DFT results

We ran r2SCAN on MgHfIn2 (P4/mmm) and found that its 5d orbital population per Hf atom (occupied states) is 3.5, its occupied Hf 5d band center relative to the Fermi level is -2.12 eV, its 5s orbital population per In atom (occupied states) is 1.1, its occupied In 5s band center relative to the Fermi level is -6.42 eV, its 5p orbital population per In atom (occupied states) is 2.5 and its occupied In 5p band center relative to the Fermi level is -3.46 eV. When C17H20O3 (P-1) is calculated with r2SCAN+rVV10, the 2p orbital population per C atom (occupied states) is 2.8, the centroid of the occupied C 2p PDOS (E_VBM = 0) is -4.18 eV, the 1s orbital population per H atom (occupied states) is 0.7, the centroid of the occupied H 1s PDOS (E_VBM = 0) is -4.73 eV, the 2p orbital population per O atom (occupied states) is 4.4 and the centroid of the occupied O 2p PDOS (E_VBM = 0) is -3.51 eV. When KAm2NbO6 (C2/m) is calculated with r2SCAN, the 3p orbital population per K atom (occupied states) is 5.9, the centroid of the occupied K 3p PDOS (E_VBM = 0) is -14.11 eV, the 6d orbital population per Am atom (occupied states) is 1.1, the centroid of the occupied Am 6d PDOS (E_VBM = 0) is -4.58 eV, the 5f orbital population per Am atom (occupied states) is 6.2 and the centroid of the occupied Am 5f PDOS (E_VBM = 0) is -0.69 eV. When La2O2(O2) (C2/m) is calculated with r2SCAN, the 5d orbital population per La atom (occupied states) is 1.1, the centroid of the occupied La 5d PDOS (E_VBM = 0) is -2.27 eV, the 4f orbital population per La atom (occupied states) is 0.2, the centroid of the occupied La 4f PDOS (E_VBM = 0) is -1.33 eV, the 2p orbital population per O atom (occupied states) is 4.5 and the centroid of the occupied O 2p PDOS (E_VBM = 0) is -2.16 eV.